1. SbSBr (space group Pnma, no. 62): derived from a calculation of effective masses (r2SCAN on HSE06+D3's structure, without spin-orbit coupling) limited DOS mass of electrons calculated with r2SCAN 1.46 m_e
2. TaSe2Br2 (space group C2/m): derived from a calculation of effective masses (r2SCAN on HSE06+D3's structure, without spin-orbit coupling) limited DOS mass of electrons calculated with r2SCAN 2.27 m_e
3. half-Heusler ScPtSb (space group F-43m, no. 216): derived from a calculation of effective masses (r2SCAN on HSE06+D3's structure, without spin-orbit coupling) limited DOS mass of electrons calculated with r2SCAN 2.77 m_e
4. NbS2Br2 (space group C2/m): derived from a calculation of effective masses (r2SCAN on HSE06+D3's structure, without spin-orbit coupling) limited DOS mass of electrons calculated with r2SCAN 1.17 m_e
5. Lu2CBr2 (space group P-3m1): derived from a calculation of effective masses (r2SCAN on HSE06+D3's structure, without spin-orbit coupling) limited DOS mass of electrons calculated with r2SCAN 1.44 m_e
6. SbSeBr (space group Pnma, no. 62): derived from a calculation of effective masses (r2SCAN on HSE06+D3's structure, without spin-orbit coupling) limited DOS mass of electrons calculated with r2SCAN 0.97 m_e